According to r2SCAN + Landauer transport, Cu substituting for Co at the Σ5 (310)[001] symmetric tilt grain boundary in fluorite CoSi2 (1.12 at/nm² of solute) (remark: this method missed its lab check on pure metals' clean boundaries; a lower structure may exist; may not be converged) has a specific resistance added to the clean boundary's of 0.030 fΩ m², a specific resistance of 2.38 fΩ m², a mean electron reflection probability of 65.5 % and a Landauer conductance per area of 0.2746 ×10¹⁵ S/m².